Simulation summary

Ba4In2N (I41/amd) / r²SCAN / density 5.42 g/cm³ / energy above the lowest-energy combination of other phases 16 meV per atom / cohesive energy (E_coh) 3.11 eV per atom / total density of states (TDOS) at EF 0.55 per eV per atom